Computed values

- amorphous Si₃N₄ with 4.3×10¹⁴ cm⁻² NH₂ and 4.3×10¹⁴ cm⁻² NH, inhibitor layer of pyrrole (bound by pyrrole → C4H4N* + H*, opening a bond of the surface), 1.16 nm² surface unit cell: optB88-vdW//r2SCAN+rVV10 (remark: r2SCAN+rVV10 missed its lab check on layers' densities and losses; one more molecule would fit; one patch of a glass that a learned potential made; sensitive to the site; the slab has a lower form; this layer may not form) saturation density of molecules, until sites are exhausted or further molecules bind over 1.4 eV more weakly than the first 1.7 molecules per nm²
- silicon (100)-(2×1) surface in which every dimer carries one NH₂ group and one hydrogen atom (NH₂ always on the same side of the row), inhibitor layer of aniline (bound by aniline → C6H6N* + H*, opening a bond of the surface), 1.18 nm² surface unit cell: HSE06-D3(BJ)//r2SCAN+rVV10 (remark: r2SCAN+rVV10 missed its lab check on layers' densities and losses; this layer may not form) saturation density of molecules, until sites are exhausted or further molecules bind over 0.5 eV more weakly than the first 2.5 molecules per nm²